Computed values

Within HSE06, AgHoTe2 [P-421m] (remark: 4f levels left out) is found to have a computed band gap of 1.40 eV.
RhHg7Ag16Ge8O32 [P1] was studied in HSE06, where its computed band gap equals 0.85 eV.
Ge15TaTe8Se8 [P1] was studied in HSE06, where its computed band gap equals 0.37 eV.
Ga16PN15 [Im-3m] was studied in r2SCANh, where its computed band gap equals 0.70 eV.
Within HSE06, Ga2Ca2O2Se3 [Pbcn] is found to have a computed band gap of 2.89 eV.
Within HSE06, barium carbonate (BaCO3) [R3m] is found to have a computed band gap of 6.41 eV.
Mg3AlMo4N8 [P63/mmc] was studied in HSE06, where its computed band gap equals 0.00 eV.
WIn24As7Te24 [Cm] was studied in HSE06, where its computed band gap equals 0.56 eV.